Calculated properties

According to r2SCAN+rVV10, hydroxylated monoclinic HfO$_{2}$(001) with 7.6 μ-OH per nm², after adsorbing 0.9 HCl/nm² (simulation cell with a 1.05 nm² cross-section parallel to the surface) has a ΔE$_{vac}$ vs. the unmodified surface (referenced to the potential deep in the slab) of 0.06 eV.